In2O3 [Ia-3], bixbyite-type structure, in tension along [110], other stresses relaxed
functional: r2SCAN
E_strain at tensile strain ε = 15%: 116.4 meV per atom
E_strain at tensile strain ε = 16.2%: 131.8 meV per atom
E_strain at tensile strain ε = 17.5%: 146.6 meV per atom

W [Im-3m], ordered alloy with Cu on 1 of 16 W sites, neutral W15Cu cell of symmetry Pm-3m, in tension along [100], other stresses relaxed
functional: r2SCAN
E_strain at tensile strain ε = 13.8%: 227.9 meV per atom
E_strain at tensile strain ε = 15%: 254.8 meV per atom
E_strain at tensile strain ε = 16.2%: 282.4 meV per atom
E_strain at tensile strain ε = 17.5%: 308.9 meV per atom

orthorhombic elemental phosphorus [#64], black phosphorus structure, a < c < b, uniaxial tension along [010], other stresses relaxed
functional: r2SCAN+rVV10
remark: past the first instability in r2SCAN+rVV10
E_strain at tensile strain ε = 7.5%: 11.3 meV per atom
E_strain at tensile strain ε = 10%: 17.7 meV per atom
E_strain at tensile strain ε = 12.5%: 24.3 meV per atom
E_strain at tensile strain ε = 15%: 30.8 meV per atom

molybdenum [#229], ordered alloy with S substituting for 1 of 16 Mo atoms, P4mm Mo15S cell, zero net charge, [100] tensile loading, transverse and shear stresses relaxed
functional: r2SCAN
remark: the cell distorts with no load, and only one orientation of that was followed
E_strain at tensile strain ε = 15%: 209.6 meV per atom
E_strain at tensile strain ε = 17.5%: 257.0 meV per atom
E_strain at tensile strain ε = 20%: 302.9 meV per atom

cubic cadmium(II) selenide [#216], stretched along [100], otherwise unconstrained
functional: r2SCAN
remark: past the first instability in r2SCAN
E_strain at tensile strain ε = 42.5%: 565.2 meV per atom
E_strain at tensile strain ε = 45%: 629.7 meV per atom
E_strain at tensile strain ε = 47.5%: 694.4 meV per atom
E_strain at tensile strain ε = 50%: 757.7 meV per atom
E_strain at tensile strain ε = 52.5%: 816.7 meV per atom

RuSi [Pm-3m], in uniaxial strain normal to (111), lateral lattice held
functional: r2SCAN
remark: past the first instability in r2SCAN
E_strain at tensile strain ε = 63%: 1450.0 meV per atom
E_strain at tensile strain ε = 66%: 1527.7 meV per atom
E_strain at tensile strain ε = 69%: 1605.1 meV per atom
E_strain at tensile strain ε = 72%: 1682.3 meV per atom

cubic scandium mononitride [#225], stretched along [110], otherwise unconstrained
functional: r2SCAN
remark: past the first instability in r2SCAN
E_strain at tensile strain ε = 7.5%: 69.5 meV per atom
E_strain at tensile strain ε = 10%: 117.3 meV per atom
E_strain at tensile strain ε = 12.5%: 174.0 meV per atom
E_strain at tensile strain ε = 15%: 237.7 meV per atom
E_strain at tensile strain ε = 17.5%: 306.9 meV per atom
E_strain at tensile strain ε = 20%: 380.2 meV per atom